Calculated properties

[DFT-r2SCAN] Lu(CO3)(OH) (space group P212121): formation energy = -2.3 eV/atom
[r2SCAN+U] MgMnGe2O6 (space group C2/c): formation energy = -2.2 eV/atom